Simulation summary

Compound	Space group	System	Method	Remark	Result
3C-SiC	F-43m, No. 216	Hf atom occupying a C lattice site	DD-RSH-CAM	spin-orbit coupling matters here, and is left out; less sure for a partly filled d or f shell; a charge may not be stable	(3+/4+) defect level above the top of the valence band 0.29 eV; (3+/4+) defect level below the bottom of the conduction band 2.16 eV; (2+/3+) defect level above the top of the valence band 0.39 eV; (2+/3+) defect level below the bottom of the conduction band 2.05 eV; (+/2+) defect level above the top of the valence band 1.67 eV; (+/2+) defect level below the bottom of the conduction band 0.78 eV
intralayer Se_i in freestanding 1L-WSe2 (2H, biaxial strain ε = −2%)	-	-	dielectric-dependent range-separated hybrid r²SCAN	the same atoms are lower as another defect; such values missed their lab check	(-/0) defect level above the top of the valence band 2.23 eV; (-/0) defect level below the bottom of the conduction band 0.43 eV; Fermi-level position of the 0/-1 charge-state transition, with the vacuum level as zero -3.47 eV; (2-/-) defect level above the top of the valence band 2.69 eV; (2-/-) defect level below the bottom of the conduction band -0.02 eV; Fermi-level position of the -1/-2 charge-state transition, with the vacuum level as zero -3.01 eV
P_ad on free-standing ML 2H-MoS2	-	-	dielectric-dependent range-separated hybrid r²SCAN	the same atoms are lower as another defect; such values missed their lab check	(0/+) defect level above the top of the valence band 0.85 eV; (0/+) defect level below the bottom of the conduction band 1.90 eV; Fermi-level position of the +1/0 charge-state transition, with the vacuum level as zero -5.81 eV; (-/0) defect level above the top of the valence band 2.22 eV; (-/0) defect level below the bottom of the conduction band 0.54 eV; Fermi-level position of the 0/-1 charge-state transition, with the vacuum level as zero -4.44 eV
m-HfO2	-	Rh atom occupying a Hf lattice site, net spin 0 μB at charge -1 and 1 μB at charge -2	r²SCAN	this method missed its lab check	(2-/-) defect level above the top of the valence band 3.49 eV; (2-/-) defect level below the bottom of the conduction band 1.10 eV
beta-Si3N4	P63/m	Al on Si's site	G0W0 from r²SCAN + r²SCAN relaxation energies	the host's gap may be too narrow; not converged with the cell's size; not checked against measurements	(-/0) defect level above the top of the valence band 0.67 eV
HfZrO4	Cmmm, No. 65	Ta atom occupying a Hf lattice site	HSE	spin-orbit coupling matters here, and is left out; less sure for a partly filled d or f shell; a charge may not be stable; the carriers may be the host's own; the host's gap may be too narrow; this method missed its lab check	(3-/0) defect level above the top of the valence band 5.14 eV; (3-/0) defect level below the bottom of the conduction band 0.18 eV
As2Se3	C2/m, No. 12	Ni interstitial defect	r²SCAN+rVV10 with HSE06 band edges	a lower state may be missing; less sure for a partly filled d or f shell; a charge may not be stable; this method missed its lab check	(+/2+) defect level above the top of the valence band 0.29 eV; (+/2+) defect level below the bottom of the conduction band 0.77 eV; (0/+) defect level above the top of the valence band 0.39 eV; (0/+) defect level below the bottom of the conduction band 0.67 eV
monoclinic ZrO2	P21/c, No. 14	H interstitial defect, net spin 1 μB at charge 0 and 0 μB at charge -1, in a metastable form at charge -1	DD-r²SCAN	one charge is never the lowest (negative U)	(-/0) defect level above the top of the valence band 5.72 eV; (-/0) defect level below the bottom of the conduction band 0.29 eV